First-principles data

low-density a-InGaZnO₄ (ρ = 5.24 g/cm³), O atom (bonded to 3 In; 2.48 Å from the defect) at interstitial H (charge +1; as a hydroxyl; nearest metals Zn at 2.4 Å, In at 2.6 Å, Zn at 2.6 Å, Zn at 2.8 Å and In at 2.9 Å); HSE06 on r²SCAN geometries (remark: such values missed their lab check; a learned potential made the glass); ¹⁷O C_Q 5.28 MHz